Computed values

## LaBiMnO6 (P-31c), (2-1-12) face
r2SCAN meta-GGA results
remark: may be polar
surface energy: 0.95 J/m²

## Rh4GaGeAs2 (Pm)
r2SCAN+rVV10 results
density: 9.66 g/cm³
energy above competing phases: 24 meV/atom
cohesive energy: 5.17 eV/atom
states at Fermi level: 0.31 per eV per atom